Computed values

When GaAgBaF6 [P312, No. 149] is calculated with r2SCAN shifted to the HSE06 gap, the long-wavelength refractive index is 1.48, the optical dielectric constant is 2.19, the refractive index n (λ = 589 nm) is 1.49, the long-wavelength birefringence is 0.006, the birefringence value (Δn) at λ = 589 nm is 0.007 and the Vd is 78.
We ran r2SCAN meta-GGA on BiAu8Sr2 [C2/m, No. 12] and found that its principal component of the electric field gradient at the strontium site is 3.58 ×10²¹ V/m², its (Vxx − Vyy)/Vzz at the Sr site is 0.78, its Sr quadrupolar coupling magnitude is 26.4 MHz, its max. NQR freq. (Sr) is 4.17 MHz, its principal component of the electric field gradient at the bismuth site is -45.0 ×10²¹ V/m² and its (Vxx − Vyy)/Vzz at the Bi site is 0.19.
When BiCa4NTe [Cmcm, No. 63] is calculated with r2SCAN+rVV10, the density of states effective mass for electrons is 0.38 mₑ, the effective density of states for electrons at T = 300 K is 6e+18 per cm³, the energy offset of the second conduction band from the first is 0.57 eV, the hole effective mass is 0.41 mₑ, the valence-band density-of-states effective mass is 0.54 mₑ and the NV (300 K) is 1e+19 per cm³.
We ran HSE06 hybrid DFT on Mn3SnCl8 [R-3m] and found that its calculated energy gap is 3.99 eV.
We ran r2SCAN meta-GGA on PdNiCo2N [P4/mmm, No. 123] and found that its cobalt site moment is 1.80 μB, its nickel site moment is 0.61 μB, its palladium site moment is 0.23 μB and its nitrogen site moment is 0.13 μB.
When InAu6Ca2 [P-3m1, No. 164] is calculated with r2SCAN meta-GGA, the Ca-3d N(EF) per eV per Ca atom is 0.26, the Au-5d N(EF) per eV per Au atom is 0.061, the In-5s N(EF) per eV per In atom is 0.095 and the In-5p N(EF) per eV per In atom is 0.37.
When AlCrF6 [Fm-3m] is calculated with HSE06 hybrid DFT, the highest Cr on-site moment magnitude within atom-centered spheres is 2.42 μB.
When Ga3Rb2CsF12 [R-3m, No. 166] is calculated with HSE06 hybrid DFT, the calculated smallest valence-to-conduction band separation at the same k-point is 7.63 eV and the calculated E_gap with SO coupling is 7.56 eV.
When Ir3RuTi4 [Fmmm, No. 69] is calculated with r2SCAN meta-GGA, the interband ε2 at 3 eV is 27 and the interband ε2 at 5 eV is 15.
We ran r2SCAN meta-GGA on Mo5W4Ta [P4/mmm, No. 123] and found that its mean Bader atomic volume of tantalum is 15.1 Å^3, its mean Bader atomic volume of tungsten is 16.6 Å^3 and its mean Bader atomic volume of molybdenum is 15.6 Å^3.
We ran r2SCAN meta-GGA on IrRh5Ta4 [P-1, No. 2] and found that its reflectivity at 450 nm is 56 %, its reflectivity at 550 nm is 56 %, its reflectivity at 633 nm is 58 % and its reflectivity at 650 nm is 58 %.
When GaTi2ZrC [P4/mmm, No. 123] is calculated with r2SCAN meta-GGA, the modulus of elasticity in shear is 90.3 GPa, the elastic modulus (E) is 226 GPa, the lateral contraction ratio ν is 0.25, the mass per unit volume is 5.70 g/cm3, the modulus of hydrostatic compression is 152 GPa and the universal anisotropy index A^U is 0.67.